Compound & Space group & Case & expt. & Method & Remark & Result \\
\hline
ordered Ta$_{0.5}$Nb$_{0.5}$C & C2/m, No. 12 & atomic ordering with C2/m symmetry & - & revPBE & doubtful: it includes the strain energy of another functional's geometry & E$_{form}$ -0.63 eV/atom \\
ordered Al$_{0.5}$In$_{0.5}$CuO$_2$ & P$\bar{3}$m1, No. 164 & - & - & MACE-MPA-0 (machine-learned potential) & - & min. optical phonon freq. at Γ (imag. as negative) 48.40 cm-1 \\
TiO$_2$(B) & C2/m, No. 12 & - & TiO2 (phase not stated): bulk modulus 214 GPa & SevenNet-0 (machine-learned potential) & - & incompressibility 170 GPa \\
TaP & I41md & -4.5% uniaxial strain along [100] & - & LDA & - & strain energy per atom 28.27 meV per atom; uniaxial stress σ (positive in tension) -13.36 GPa \\